Computed values

With PBEsol+SOC, we obtain for the (110) surface of MnRuCoSn [F-43m] (4.3 Å film) a calculated energy band gap of 0.00 eV.
Calculations on rubidium calcium trichloride (RbCaCl₃) [P4/mbm] with PBEsol yield a calculated Eg^dir of 5.303 eV.
With WC, we obtain for the (100) surface plane of K₂MgGeSe₄ [I4̄2m] (film thickness 11.9 Å) a calculated energy band gap of 2.16 eV.
Calculations on an indium substitutional on gallium (In_Ga) (site 2 of 3) in U₂RuGa₈ [P4/mmm] (12.5% In substitution) with r²SCAN (remark: not the ground state) yield an average DOS within approximately ±0.4 eV of the Fermi level of 0.542 states/eV per atom, a spin polarization near EF of 18.20 %, a net spin magnetic moment per cell of 4.774 μB and a maximum spin magnetic moment on a single atom of 2.265 μB.
Calculations on CuGa₃AsPTe₂ [I2₁2₁2₁] with PBEsol yield a volume per atom of 24.0 A^3/atom.
With SevenNet-l3i5 (machine-learned potential), we obtain for Hf₈Ti₄OsRu₃ [I4/mmm] an incompressibility of 141 GPa.
With PBEsol, we obtain for the (100) surface plane of Pt₅Cu₄ [I4/mmm] (film thickness 8.1 Å) an electron work function of 5.04 eV.
Calculations on a cobalt substitutional on nickel (Co_Ni) (site 1 of 3) in Ni₇Ge [P6̄m2] (2.38% Co substitution) with r²SCAN yield a lattice parameter a of 4.954 Å, a unit-cell parameter c of 4.073 Å, an average nearest-neighbor distance at the 12-coordinate dopant site of 2.476 Å and an atomic volume change ΔΩ/Ω0 of 0.078 %.
With optB88-vdW, we obtain for TiTaNbMo₆ [Fmm2] an average DOS within approximately ±0.4 eV of the Fermi level of 0.725 states/eV per atom.
Calculations on the (100) surface plane of MgPbSe₂ [C2/m] (film thickness 10.1 Å) with PBEsol yield a CBM depth below vacuum of 3.85 eV.
Calculations on the (110) surface plane of MgPd₂Cu [Fm3̄m] (film thickness 8.6 Å) with PBEsol (remark: doubtful) yield an electron work function of 4.44 eV.
With HSE06, we obtain for ZrPtNi2Pd2 [Imm2] an incompressibility of 203 GPa.
With r2SCAN+rVV10, we obtain for a manganese substitutional on titanium (Mn_Ti) in TiPdSi [P6̄2m] (1 out of 9) an average DOS within approximately ±0.4 eV of the Fermi level of 0.574 states/eV per atom, a spin polarization near EF of 2.87 %, a net spin magnetic moment per cell of 2.708 μB and a maximum spin magnetic moment on a single atom of 3.931 μB.
Calculations on the (101̄0) surface plane of KYTe₂ [R3̄m] (film thickness 5.1 Å) with HSE06 yield a calculated Eg^dir of 1.430 eV.
Calculations on a bismuth substitutional on tin (Bi_Sn) in Cu₂CdSnS₃Se [Cm] (1 out of 4) with OFR2 (remark: doubtful) yield a net spin magnetic moment per cell of 0.303 μB and a maximum spin magnetic moment on a single atom of 0.037 μB.
Calculations on Sc₄Bi₂O [I4/mmm] with LDA yield a calculated energy band gap of 0.00 eV.